compound & space group & system & theory & paramagnetic DMFT band gap [eV] & DMFT quasiparticle mass enhancement m*/m$_{b}$ & DMFT Sommerfeld coefficient C$_{el}$/T per formula unit [mJ/(mol K²)] & largest long-lived local moment along one axis in paramagnetic DMFT [μ_B] & maximum DMFT instantaneous local moment √⟨m_z²⟩ [μ_B] \\
\hline
V$_{5}$Cr & #65 & u: 2.3, j: 0.9, double counting: fixed, bands: pbesol, kelvin: 600 & PBEsol+DMFT at 600 K with U = 2.3 eV, J = 0.9 eV and a fixed double counting, paramagnetic & 0.0 & 1.30 & 28.2 & 0.41 & 2.09 \\